First-principles data

Task: estimate the PBEsol result for kesterite-type Cu2ZnSnS4 (-0.75% [001] uniaxial strain).
Answer: energy relative to the unstrained cell 0.191 meV/atom and uniaxial stress, positive in tension -0.387 GPa

Q: What does optB86b-vdW give for rutile TiO2 (+3% biaxial (100) strain at constant perpendicular cell length)?
A: The energy relative to the unstrained cell is 28.90 meV/atom and the mean in-plane stress, positive in tension is 14.32 GPa.

Task: estimate the PBE result for tetragonal Ga2AlP3 [I-4m2] (biaxially strained by -0.8% in the (001) plane).
Answer: energy relative to the unstrained cell 1.202 meV/atom and mean in-plane stress, positive in tension -1.083 GPa

Task: estimate the PBEsol result for rock-salt PbTe (+2% biaxial (001) strain at constant perpendicular cell length).
Answer: energy relative to the unstrained cell 9.987 meV/atom and mean in-plane stress, positive in tension 2.269 GPa